- silver cadmium oxide (Ag2CdO4) [I4_1/a, No. 88]: r2SCAN+D3(BJ)-ATM (remark: doubtful: it includes the strain energy of another functional's geometry) energy of formation -0.49 eV per atom
- cesium magnesium gallium selenide (CsMg2GaSe4) [I-42m, No. 121]: DFT-HSE06 energy of formation -1.11 eV per atom
- cesium silver yttrium chloride (CsAg2YCl6) [R-3, No. 148]: DFT-HSE06 energy of formation -1.71 eV per atom
- InB4N3As2 [R3m]: DFT-HSE06 energy of formation 0.14 eV per atom
- intermetallic Sc3Ir2Sn3 [P-62m, No. 189]: DFT-r2SCAN energy of formation -0.82 eV per atom
- zirconium zinc silicide (Zr2ZnSi2) [C2/c, No. 15]: revTPSS (remark: doubtful: it includes the strain energy of another functional's geometry) energy of formation -0.85 eV per atom
- Hf2SnSe4Te2 [P3m1]: r2SCAN+rVV10 energy of formation -1.01 eV per atom
- lithium bismuth fluoride (Li5BiF8) [C2/m, No. 12]: WC energy of formation -2.80 eV per atom
- cubic perovskite SrSiO3: rev-vdW-DF2 energy of formation -2.99 eV per atom [measured: SrSiO3 (C2/c): formation enthalpy -1633.9 kJ/mol, or -3.3868 eV/atom (298 K)]
- Zr8Fe3Ni [P422]: PET-OMat-S (machine-learned potential) energy of formation -0.19 eV per atom
- Sc2PtO2 [I4/mmm]: DFT-HSE06 (remark: doubtful: it includes the strain energy of another functional's geometry) energy of formation -2.67 eV per atom
- intermetallic PdAg3 [P6_3/mmc, No. 194]: DFT (LDA) energy of formation -0.04 eV per atom
- magnesium nickel phosphide (MgNiP) [P4/nmm, No. 129]: DFT-PBEsol energy of formation -0.65 eV per atom
- Y2CuAu [Fm-3m]: DFT-HSE06 energy of formation -0.59 eV per atom
- ordered AgAlSe0.5S1.5 [C2, No. 5]: DFT-HSE06 energy of formation -0.87 eV per atom
- Ag2CdSiSSe3 [Cm]: PET-OMat-S (machine-learned potential) energy of formation -0.38 eV per atom